{"compound": "Nb6Si3S3TeSe2", "space_group": "No. 157", "method": "SCAN+rVV10", "remark": "doubtful: it includes the strain energy of another functional's geometry", "excess enthalpy over a mechanical mixture of P3m1 Nb2SiSTe and P3m1 Nb2SiSSe [meV/atom]": 1.447}
{"compound": "Nb6Si3S3Te2Se", "space_group": "No. 157", "method": "r2SCAN", "remark": "doubtful: it includes the strain energy of another functional's geometry", "excess enthalpy over a mechanical mixture of P3m1 Nb2SiSTe and P3m1 Nb2SiSSe [meV/atom]": -0.491}